crystal, theory, remark, reaction energy (each species adsorbed separately) [eV]
"Mo–Cl bond cleavage in adsorbed MoCl, leaving Mo* and Cl*, on Mo3Si(110) with Si termination", RPBE//rev-vdW-DF2, this method puts whole depositions too far uphill, 1.07
the reaction Si2H6* + Br* → SiH3SiH2* + HBr* on Si-terminated tetragonal WSi2(112), RPBE//rev-vdW-DF2, not checked against measurements, 0.63